According to r2SCAN meta-GGA, hexagonal Hf₃SnN₂ in P6₃/mmc has a N_5d(EF) of Hf in states/(eV·Hf atom) of 0.34, a N_5s(EF) of Sn in states/(eV·Sn atom) of 0.059, a N_5p(EF) of Sn in states/(eV·Sn atom) of 0.17 and a N_2p(EF) of N in states/(eV·N atom) of 0.070.

At the r2SCAN meta-GGA level, orthorhombic TiV₂Ir in Ama2 shows a N_3d(EF) of Ti in states/(eV·Ti atom) of 0.61, a N_3d(EF) of V in states/(eV·V atom) of 0.84 and a N_5d(EF) of Ir in states/(eV·Ir atom) of 0.28.

At the r2SCAN meta-GGA level, Sc5In4Al in P4/mmm shows a N_3d(EF) of Sc in states/(eV·Sc atom) of 0.80, a N_5s(EF) of In in states/(eV·In atom) of 0.018, a N_5p(EF) of In in states/(eV·In atom) of 0.19 and a N_3p(EF) of Al in states/(eV·Al atom) of 0.16.

At the r2SCAN meta-GGA level, rhombohedral La₂Ir₃Sn in R3̄m shows a N_5d(EF) of La in states/(eV·La atom) of 0.62, a N_4f(EF) of La in states/(eV·La atom) of 0.10, a N_5d(EF) of Ir in states/(eV·Ir atom) of 0.49, a N_5s(EF) of Sn in states/(eV·Sn atom) of 0.089 and a N_5p(EF) of Sn in states/(eV·Sn atom) of 0.30.

According to r2SCAN meta-GGA, tetragonal Y₄Ru₃Au in P4/mmm has a N_4d(EF) of Y in states/(eV·Y atom) of 0.34, a N_4d(EF) of Ru in states/(eV·Ru atom) of 0.35 and a N_5d(EF) of Au in states/(eV·Au atom) of 0.058.

At the r2SCAN meta-GGA level, tetragonal HfTi₂PdN in P4/mmm shows a N_5d(EF) of Hf in states/(eV·Hf atom) of 0.33, a N_3d(EF) of Ti in states/(eV·Ti atom) of 0.76, a N_4d(EF) of Pd in states/(eV·Pd atom) of 0.21 and a N_2p(EF) of N in states/(eV·N atom) of 0.028.

At the r2SCAN meta-GGA level, orthorhombic SrRu₂Ge₃ in Cmcm shows a N_4d(EF) of Sr in states/(eV·Sr atom) of 0.31, a N_4d(EF) of Ru in states/(eV·Ru atom) of 0.66, a N_4s(EF) of Ge in states/(eV·Ge atom) of 0.028 and a N_4p(EF) of Ge in states/(eV·Ge atom) of 0.22.

At the r2SCAN meta-GGA level, monoclinic TiTaNb₄ in C2/m shows a N_3d(EF) of Ti in states/(eV·Ti atom) of 1.82, a N_5d(EF) of Ta in states/(eV·Ta atom) of 1.13 and a N_4d(EF) of Nb in states/(eV·Nb atom) of 1.27.

At the r2SCAN meta-GGA level, tetragonal TaRhPd in I4mm shows a N_5d(EF) of Ta in states/(eV·Ta atom) of 0.57, a N_4d(EF) of Rh in states/(eV·Rh atom) of 0.50 and a N_4d(EF) of Pd in states/(eV·Pd atom) of 0.13.

At the r2SCAN meta-GGA level, monoclinic Ca₂RuSn₂ in C2/m shows a N_3d(EF) of Ca in states/(eV·Ca atom) of 0.38, a N_4d(EF) of Ru in states/(eV·Ru atom) of 1.26, a N_5s(EF) of Sn in states/(eV·Sn atom) of 0.029 and a N_5p(EF) of Sn in states/(eV·Sn atom) of 0.49.

According to r2SCAN meta-GGA, orthorhombic BaMgAuAl₂ in Imm2 has a N_5d(EF) of Ba in states/(eV·Ba atom) of 0.81, a N_5d(EF) of Au in states/(eV·Au atom) of 0.068 and a N_3p(EF) of Al in states/(eV·Al atom) of 0.53.

According to r2SCAN meta-GGA, orthorhombic ThP₂ in Pnma has a N_6d(EF) of Th in states/(eV·Th atom) of 0.073, a N_5f(EF) of Th in states/(eV·Th atom) of 0.054 and a N_3p(EF) of P in states/(eV·P atom) of 0.082.

At the r2SCAN meta-GGA level, NiGaAl in Pnma shows a N_3d(EF) of Ni in states/(eV·Ni atom) of 0.37, a N_4s(EF) of Ga in states/(eV·Ga atom) of 0.044, a N_4p(EF) of Ga in states/(eV·Ga atom) of 0.30 and a N_3p(EF) of Al in states/(eV·Al atom) of 0.23.

According to r2SCAN+rVV10, Ta3Se4S2 in P3m1 has a N_5d(EF) of Ta in states/(eV·Ta atom) of 0.99, a N_4p(EF) of Se in states/(eV·Se atom) of 0.13 and a N_3p(EF) of S in states/(eV·S atom) of 0.15.

According to r2SCAN+rVV10, Nd2Sb in I4/mmm has a N_5d(EF) of Nd in states/(eV·Nd atom) of 1.14, a N_5s(EF) of Sb in states/(eV·Sb atom) of 0.007 and a N_5p(EF) of Sb in states/(eV·Sb atom) of 0.083.

According to r2SCAN meta-GGA, Nb6FePt in Pm-3 has a N_4d(EF) of Nb in states/(eV·Nb atom) of 0.70, a N_3d(EF) of Fe in states/(eV·Fe atom) of 0.56 and a N_5d(EF) of Pt in states/(eV·Pt atom) of 0.30.

According to r2SCAN meta-GGA, Zr8Cu in I4/mmm has a N_4d(EF) of Zr in states/(eV·Zr atom) of 1.16 and a N_3d(EF) of Cu in states/(eV·Cu atom) of 0.14.

According to r2SCAN meta-GGA, orthorhombic ordered Hf₀.₅Ti₀.₅Ta₇ in Cmmm has a N_5d(EF) of Hf in states/(eV·Hf atom) of 1.15, a N_3d(EF) of Ti in states/(eV·Ti atom) of 1.61 and a N_5d(EF) of Ta in states/(eV·Ta atom) of 1.11.

According to r2SCAN meta-GGA, Gd3MnB7 in Cmcm has a N_5d(EF) of Gd in states/(eV·Gd atom) of 0.39, a N_4f(EF) of Gd in states/(eV·Gd atom) of 0.024, a N_3d(EF) of Mn in states/(eV·Mn atom) of 0.84 and a N_2p(EF) of B in states/(eV·B atom) of 0.090.

At the r2SCAN+rVV10 level, monoclinic Y₄GeBiTe₂ in P2/m shows a N_4d(EF) of Y in states/(eV·Y atom) of 0.43, a N_4s(EF) of Ge in states/(eV·Ge atom) of 0.002, a N_4p(EF) of Ge in states/(eV·Ge atom) of 0.072, a N_6s(EF) of Bi in states/(eV·Bi atom) of 0.002, a N_6p(EF) of Bi in states/(eV·Bi atom) of 0.074 and a N_5s(EF) of Te in states/(eV·Te atom) of 0.003.

At the r2SCAN meta-GGA level, tetragonal Ca₂Ir₃PtGe₄ in P4̄m2 shows a N_3d(EF) of Ca in states/(eV·Ca atom) of 0.41, a N_5d(EF) of Ir in states/(eV·Ir atom) of 0.61, a N_5d(EF) of Pt in states/(eV·Pt atom) of 0.27, a N_4s(EF) of Ge in states/(eV·Ge atom) of 0.040 and a N_4p(EF) of Ge in states/(eV·Ge atom) of 0.46.

At the r2SCAN meta-GGA level, ThNi2Si2 in I4/mmm shows a N_6d(EF) of Th in states/(eV·Th atom) of 0.51, a N_5f(EF) of Th in states/(eV·Th atom) of 0.21, a N_3d(EF) of Ni in states/(eV·Ni atom) of 0.54 and a N_3p(EF) of Si in states/(eV·Si atom) of 0.24.

At the r2SCAN meta-GGA level, cubic AgPdTe in F4̄3m shows a N_4d(EF) of Ag in states/(eV·Ag atom) of 0.11, a N_4d(EF) of Pd in states/(eV·Pd atom) of 0.44, a N_5s(EF) of Te in states/(eV·Te atom) of 0.012 and a N_5p(EF) of Te in states/(eV·Te atom) of 0.75.

At the r2SCAN meta-GGA level, orthorhombic TmSc₂Cu in Pnma shows a N_5d(EF) of Tm in states/(eV·Tm atom) of 0.81, a N_3d(EF) of Sc in states/(eV·Sc atom) of 0.79 and a N_3d(EF) of Cu in states/(eV·Cu atom) of 0.067.